Computed values

At the r²SCAN level, CdMgSi2As4 [I-4, tetragonal] shows an a of 5.913 Å and a unit cell dimension c of 10.82 Å.

According to SevenNet-l3i5 (machine-learned potential), a neutral Zn vacancy in RbZn4As3 [P4/mmm] (32-atom cell, from the pure elements) has a ΔEf of 0.9 eV.

At the PBE level, a neutral missing hydrogen atom (Va_{H}) in a sheet of V2ZrO6H2 (33-atom cell) shows a thickness t measured between outermost atomic centres of 6.576 Å, a mean outward displacement of first-shell atoms from the defect site of 0.098 Å and a maximum displacement of a host atom from its unrelaxed position of 0.098 Å.

According to PBE, a (010)-oriented film of PtTiSi2 (about 13 Å thick (on the ordered crystal's own axes), with Ni for the outermost Pt) has a WF of 4.6 eV.

At the PET-MAD-S 1.6 (machine-learned potential) level, ZrHfSi2C4 [Cm, monoclinic] shows a ΔHf of -0.2 eV/atom.

According to GFN1-xTB (tight binding), Ge13Si [R3m] has a theoretical energy of the lowest unoccupied state relative to the highest occupied state of 0.000 eV.

According to PBE, PtLi [P-6m2, hexagonal] (remark: doubtful) has a density of states N(E) averaged over approximately EF ± 0.2 eV of 0.310 states/eV per atom.

According to CHGNet 0.3.0 (machine-learned potential), the (100) surface of alpha-cristobalite SiO2 [P41212] (5.0 Å film) has a surface formation energy of 0.5 J/m^2. In the lab, SiO2 (amorphous) shows a mean surface energy of 0.259 J/m² (296 K, surface in air, HF solution calorimetry).

At the SevenNet-0 (machine-learned potential) level, a neutral F vacancy (3-fold site) in CaF2 [Pnma] (24-atom cell, F-rich) shows a ΔEf of 6.5 eV.

According to r²SCAN, baddeleyite-type TiO2(001) surface (4.9 Å film) has a conduction band minimum below the vacuum level of 4.6 eV. Experimentally, TiO2 (rutile, P42/mnm) has an electron affinity of 3.9 eV (approximate).

At the PBEsol level, AlCuAg(11-20) surface [P3m1, trigonal] (4.2 Å film) shows a surface formation energy of 1.3 J/m^2.

At the PET-OMat-S (machine-learned potential) level, the (100) surface of Nb2CN [C2/m] (13.4 Å film) shows a surface formation energy of 1.1 J/m^2.

According to r²SCAN, CrCuS2(11-20) surface [R3m, rhombohedral] (6.9 Å film) has a conduction band minimum below the vacuum level of 5.0 eV.

At the r²SCAN+rVV10 level, a nanosheet of Ti2Te2P shows a density of states N(E) averaged over approximately EF ± 0.4 eV of 0.388 states/eV per atom.

At the PBE level, AlScO3(11-20) surface [R3c, rhombohedral] (5.1 Å film) shows a conduction band minimum below the vacuum level of 2.6 eV.

According to PET-OMat-S (machine-learned potential), an arsenic-on-selenium substitution (As_{Se}) (site 2 of 4) in Ga4FeAgSe8 [P1, triclinic] (1 in 16) has a substitutional energy of 1.1 eV.